First-principles data

ZnI2 (#1) by r2SCAN+rVV10 -> energy above competing phases 39 meV/atom